Simulation summary

crystal & symmetry & case & functional & remark & result \\
\hline
CaInAl & P$\bar{6}$2m & - & DFT-PBEsol & - & lowest ω$_{opt}$(Γ) (< 0 if imaginary) 82.32 cm-1; ab-plane electron-phonon resistivity at room temperature 44.03 μΩ cm; phonon-induced electrical resistivity in the c direction at room temperature 24.87 μΩ cm; EPC constant λ 0.426; electron mean free path at room temperature 6.848 nm \\
In$_{4}$GaAsSb$_{4}$ & R3m & - & PET-OMat-S (machine-learned potential) & metallic, and in good metals electrons carry most of the heat; the lattice part leaves out scattering by electrons, so may be too high & lowest ω$_{opt}$(Γ) (< 0 if imaginary) 21.47 cm-1; isotropic average of the lattice thermal conductivity tensor at room temperature 7.621 W m⁻¹ K⁻¹; phonon thermal conductivity perpendicular to the c-axis at room temperature 8.051 W m⁻¹ K⁻¹; directionally averaged lattice thermal conductivity at room temperature without isotope scattering 7.652 W m⁻¹ K⁻¹ \\
CsLiTeCl6 & P312 & at 6 GPa & DFT-PBEsol & - & lowest ω$_{opt}$(Γ) (< 0 if imaginary) -51.79 cm-1; mean high-frequency relative permittivity 4.031; long-wavelength index of refraction (isotropic average) 2.008 \\
Nb2RuNi & P4/mmm & - & DFT-PBEsol & - & lowest ω$_{opt}$(Γ) (< 0 if imaginary) 129.7 cm-1 \\
NbAu & P4/mmm & - & hybrid DFT (HSE06) & - & lowest ω$_{opt}$(Γ) (< 0 if imaginary) 133.3 cm-1 \\
CuNbO3 & C2/m & +1% biaxial strain in the (001) plane & DFT-PBEsol & - & lowest ω$_{opt}$(Γ) (< 0 if imaginary) 35.66 cm-1 \\
Sc$_{2}$InGa$_{2}$N$_{5}$ & C2/m & - & PET-OMAD-S (machine-learned potential) & - & lowest ω$_{opt}$(Γ) (< 0 if imaginary) 96.67 cm-1 \\
SrAl2C2 & P-3m1 & - & DFT (r2SCAN) & - & lowest ω$_{opt}$(Γ) (< 0 if imaginary) 145.3 cm-1; isotropic average of the lattice thermal conductivity tensor at room temperature 21.27 W m⁻¹ K⁻¹; phonon thermal conductivity perpendicular to the c-axis at room temperature 24.58 W m⁻¹ K⁻¹; directionally averaged lattice thermal conductivity at room temperature without isotope scattering 21.47 W m⁻¹ K⁻¹ \\
AgH4WNS4 & I-4 & - & MACE-MPA-0+D3(BJ) (machine-learned potential) & - & lowest ω$_{opt}$(Γ) (< 0 if imaginary) -73.85 cm-1 \\
Sn3GeS4 & Pm & - & rVV10 & - & lowest ω$_{opt}$(Γ) (< 0 if imaginary) 37.50 cm-1 \\
Sn2Si3Ge5 & R3m & - & PET-OMAD-S (machine-learned potential) & - & lowest ω$_{opt}$(Γ) (< 0 if imaginary) 32.77 cm-1; isotropic average of the lattice thermal conductivity tensor at room temperature 14.17 W m⁻¹ K⁻¹; phonon thermal conductivity perpendicular to the c-axis at room temperature 17.15 W m⁻¹ K⁻¹; κ$_{L}$ along the c axis at room temperature 8.195 W m⁻¹ K⁻¹; directionally averaged lattice thermal conductivity at room temperature without isotope scattering 15.53 W m⁻¹ K⁻¹ \\
HgZrPd & P4/nmm & - & DFT-PBEsol & - & lowest ω$_{opt}$(Γ) (< 0 if imaginary) 60.07 cm-1 \\